Simulation summary

MnScAlS4 (space group Imma, No. 74) / r2SCAN meta-GGA / dNN(Al–S) 2.27 angstrom / dNN(Mn–S) 2.56 angstrom / dNN(Sc–S) 2.57 angstrom